Computed values

At the r²SCAN+rVV10 level, an SnS-type monolayer of SnS (at +2% strain along the zigzag axis with the other axis held, uniform polarization reversal at fixed lattice, s is the path length over all atoms) (remark: not checked against measurements) shows an energy relative to the start at s = 0.15 Å of 26.8 meV per 4-atom cell, an energy relative to the start at s = 0.31 Å of 72.4 meV per 4-atom cell, an energy relative to the start at s = 0.49 Å of 93.2 meV per 4-atom cell, an energy relative to the start at s = 0.62 Å of 85.3 meV per 4-atom cell and an energy relative to the start at s = 0.79 Å of 74.5 meV per 4-atom cell.